{"formula": "ScVCl4", "sg": "P2/c", "xc": "r²SCAN+U+rVV10", "E_form [eV atom⁻¹]": -1.76}
{"formula": "Zr3TiNi2", "sg": "Fmm2", "xc": "DFT-r2SCAN", "E_form [eV atom⁻¹]": -0.27}
{"formula": "LiVTe2O9", "sg": "P-1", "xc": "r²SCAN+U", "E_form [eV atom⁻¹]": -1.53}
{"formula": "Pb2(BF4)IF2", "sg": "Cmm2", "xc": "optB86b-vdW", "E_form [eV atom⁻¹]": -2.36}
{"formula": "Cr4Ge2O9", "sg": "C2", "xc": "r²SCAN+U", "E_form [eV atom⁻¹]": -1.89}
{"formula": "NaWSbO6", "sg": "P1", "xc": "DFT-r2SCAN", "E_form [eV atom⁻¹]": -1.98}
{"formula": "ScMn3FeIr5", "sg": "I4_1md", "xc": "DFT-r2SCAN", "E_form [eV atom⁻¹]": -0.46}
{"formula": "Hg3Se2S", "sg": "C2", "xc": "HSE06+D3", "E_form [eV atom⁻¹]": -0.27}
{"formula": "Mg4TeSe3", "sg": "I-42m", "xc": "HSEsol", "E_form [eV atom⁻¹]": -1.30}
{"formula": "Rb2Sn2IF5", "sg": "Cm", "xc": "DFT-HSE06", "E_form [eV atom⁻¹]": -2.29}
{"formula": "Ti5B2C4", "sg": "R-3m", "xc": "DFT-PBE", "E_form [eV atom⁻¹]": -0.89}
{"formula": "Cs2RhH5", "sg": "Fmm2", "xc": "DFT-r2SCAN", "E_form [eV atom⁻¹]": -0.25}
{"formula": "Li2CrSiO4", "sg": "P-42c", "xc": "r²SCAN+U", "E_form [eV atom⁻¹]": -2.49}
{"formula": "La2Cu2I", "sg": "P6_3/mmc", "xc": "DFT-PBE", "E_form [eV atom⁻¹]": -0.60}
{"formula": "Mg2Ni3O8", "sg": "R-3m", "xc": "r²SCAN+U", "E_form [eV atom⁻¹]": -1.49}
{"formula": "KLuO2", "sg": "R-3m", "xc": "DFT-r2SCAN", "E_form [eV atom⁻¹]": -3.01}
{"formula": "Ra2BaPtTe2", "sg": "P-3m1", "xc": "DFT-r2SCAN", "E_form [eV atom⁻¹]": -1.56}
{"formula": "Ni2Be9B", "sg": "R3m", "xc": "DFT-r2SCAN", "E_form [eV atom⁻¹]": -0.07}
{"formula": "μ-Nb6Ni7", "xc": "DFT-PBE", "E_form [eV atom⁻¹]": -0.23}
{"formula": "K3FeTe2O9", "sg": "P-1", "xc": "DFT-r2SCAN", "E_form [eV atom⁻¹]": -1.52}
{"formula": "Ti2Ni3Ga", "sg": "P-3m1", "xc": "DFT-r2SCAN", "E_form [eV atom⁻¹]": -0.50}
{"formula": "Na2WReO6", "sg": "Fm-3m", "xc": "DFT-r2SCAN", "E_form [eV atom⁻¹]": -2.09}
{"formula": "perovskite YTiO3", "xc": "r²SCAN+U+rVV10", "E_form [eV atom⁻¹]": -3.61}
{"formula": "MnU2O6", "sg": "P4_2/mnm", "xc": "r²SCAN+U", "E_form [eV atom⁻¹]": -3.30}
{"formula": "U3Pt2AuGa3", "sg": "P-62m", "xc": "DFT-r2SCAN", "E_form [eV atom⁻¹]": -0.71}
{"formula": "Sr2BiAlO6", "sg": "R-3", "xc": "DFT-r2SCAN", "E_form [eV atom⁻¹]": -2.48}
{"formula": "La2MnN3", "sg": "Immm", "xc": "DFT-r2SCAN", "E_form [eV atom⁻¹]": -1.28}
{"formula": "CsGaSn2S6", "sg": "P1", "xc": "DFT-r2SCAN", "E_form [eV atom⁻¹]": -0.81}
{"formula": "SrLuNi3Si5", "sg": "Ima2", "xc": "DFT-PBE", "E_form [eV atom⁻¹]": -0.62}
{"formula": "Ca2MoO4", "sg": "C2/m", "xc": "r²SCAN+U", "E_form [eV atom⁻¹]": -2.78}
{"formula": "Mn2Be3Si", "sg": "P6_3/mmc", "xc": "DFT-PBE", "E_form [eV atom⁻¹]": -0.28}
{"formula": "Sr2CeF8", "sg": "I-42m", "xc": "DFT-r2SCAN", "E_form [eV atom⁻¹]": -4.09}